Simulation summary

Within r2SCAN, Ba2PbSn3O9 [P4/mmm] is found to have a mean atomic volume of 14.0 Å3/atom.
Within vdW-DF-C09, Ba2BiTaO6 [R-3] is found to have a formation enthalpy of -2.95 eV per atom.
Sn5HfO6 [P-6] was studied in PBE, where its mean density of states in a window of roughly ±0.4 eV centred on E_F equals 0.175 states/eV per atom.
Within LAK, CrCuKN2 [P-4m2] is found to have a magnetic moment per atom of 0.40 μ_B/atom.
Ba3LaTaAl3O12 [Amm2] was studied in MACE-MPA-0 (machine-learned potential) (remark: without LO-TO splitting), where its highest optical phonon frequency at Γ equals 735 cm⁻¹.
Within PBEsol, GaYN2 [P3m1] is found to have an arithmetic mean of the Voigt and Reuss shear moduli of 37.21 GPa, a polycrystalline Young's modulus (Hill) of 101.8 GPa, an elastic stiffness constant C11 of 187.0 GPa, an elastic stiffness constant C12 of 91.26 GPa and an elastic stiffness constant C13 of 106.1 GPa.
Ti6C5 [C2/m] was studied in PET-OMAD-S (machine-learned potential), where its arithmetic mean of the Voigt and Reuss shear moduli equals 149.9 GPa, its polycrystalline Young's modulus (Hill) equals 356.6 GPa, its Hill-averaged Poisson ratio equals 0.189, its aggregate compressional wave velocity V_P equals 9.004 km s⁻¹, its v_t (polycrystal) equals 5.576 km s⁻¹ and its elastic-constant Debye temperature T_D equals 826.4 K.
AlGaCu2O4 [P-3m1] ([11-20] axis strained uniaxially by +1%) was studied in SevenNet-0 (machine-learned potential), where its total energy per atom referenced to zero strain equals 0.645 meV atom⁻¹ and its axial stress under uniaxial loading (tensile positive) equals 1.899 GPa.
Within PBEsol, MoZn3 [Pm-3m] is found to have a mean atomic volume of 13.8 Å3/atom.
wurtzite MgTe [P63mc] (-0.5% biaxial strain parallel to (0001)) was studied in HSE06, where its computed minimum direct band gap equals 3.146 eV. In experiments on unstrained MgTe (β, wurtzite, P63mc), the band gap is 3.49 eV (direct).
Within PBE+D3(BJ), Al2TeSe [R3m] is found to have a mean atomic volume of 27.5 Å3/atom.
VSSe [P-6m2] (+1% biaxial strain parallel to (0001)) was studied in PBE+D3(BJ), where its mean atomic volume equals 18.0 Å3/atom.
RuMoWO9 [P4mm] (+1% biaxial strain parallel to (110)) was studied in PBEsol, where its relative change in the (110) interplanar spacing equals -0.842 %.
TaVO5 [Pm] (at 6 GPa) was studied in PBE, where its reciprocal of the direction-averaged inverse hole effective mass equals 1.734 m_e.
Na4InFe3O8 [C2/m] was studied in PBE+U, where its mean atomic volume equals 11.5 Å3/atom.
Within PBE0@PBE, an isolated sheet of InTe is found to have an E_vac − E_VBM of 5.68 eV.